compound  system  functional  remark  work function of the uncoated surface [eV]
clean Pt(111)  ordered monolayer of the phosphonic acid C12H27O3P (R-PO(OH)2 → RPO3H* + ½ H2, R = dodecyl), packing density 5 molecules/nm², 1 per supercell  r2SCAN+rVV10 on rev-vdW-DF2 geometries  not checked against measurements  5.84
bare Al(111)  ordered monolayer of the amine C12H27N (R-NH2 → RNH2*, R = dodecyl), 3.63 molecules per nm², 1 per cell  rev-vdW-DF2  not checked against measurements  4.27